r2SCAN gives interstitial N at the coincidence interface of B20 CoSi(001) with bcc Ta(110) (one solute per 1.15 nm² of interface, lattice-matched at 6:15 surface cells with a 1° twist, mismatch strain of 2.7% and -3.2% taken up by Ta) (remark: not checked against measurements; an idealized interface, with no sites tried inside the Ta; the host has moments that may be an artifact; the interface was relaxed in a higher electronic state; the conductor would break within itself first) a free-surface segregation energy from an interstitial site in bulk CoSi (negative if bound) (solute on the Ta fracture surface) of -6.31 eV. r2SCAN gives interstitial H at the coincidence interface of B20 CoSi(001) with O-terminated α-quartz SiO2(0001) (area per solute 1.54 nm², supercell with 8:7 surface cells, rotation angle 0°, in-plane strains in SiO₂ of 2.9% and 1.8%) (remark: not checked against measurements; an idealized interface, with no sites tried inside the SiO2; the partner has distorted; the host has moments that may be an artifact; the interface was relaxed in a higher electronic state; the conductor would break within itself first; the fracture surfaces are metastable; the bare oxygen-rich face may have a lower form) a bulk-to-free-surface segregation energy of an interstitial solute, bulk CoSi to CoSi fracture surface (negative ⇒ segregation favoured) of -1.30 eV.